Computed values

With r2SCAN+U, we obtain for SnPuRa2O6 (Fm-3m, No. 225) a field gradient Vzz (Ra) of 0.63 ×10²¹ V/m², a field gradient's asymmetry (Ra) of 0.00, a field gradient Vzz (Sn) of 0.44 ×10²¹ V/m², a field gradient's asymmetry (Sn) of 0.00, a field gradient Vzz (O) of 5.39 ×10²¹ V/m² and a field gradient's asymmetry (O) of 0.12.
With DFT (r2SCAN), we obtain for RaSr2MgSi2O8 (P-3m1) a field gradient Vzz (Ra) of -29.1 ×10²¹ V/m², a field gradient's asymmetry (Ra) of 0.00, a field gradient Vzz (Sr) of -3.18 ×10²¹ V/m², a field gradient's asymmetry (Sr) of 0.00, a quadrupole coupling size (Sr) of 23.5 MHz and a highest NQR line (Sr) of 3.91 MHz.
With DFT (r2SCAN), we obtain for Rh2TbSi2 (I4/mmm, No. 139) a field gradient Vzz (Rh) of -1.57 ×10²¹ V/m², a field gradient's asymmetry (Rh) of 0.00, a field gradient Vzz (Si) of 0.84 ×10²¹ V/m² and a field gradient's asymmetry (Si) of 0.00.
With DFT (r2SCAN), we obtain for AgScHfS4 (Imma) a field gradient Vzz (Ag) of 0.86 ×10²¹ V/m², a field gradient's asymmetry (Ag) of 0.85, a field gradient Vzz (Sc) of 1.07 ×10²¹ V/m², a field gradient's asymmetry (Sc) of 0.79, a quadrupole coupling size (Sc) of 5.70 MHz and a highest NQR line (Sc) of 1.14 MHz.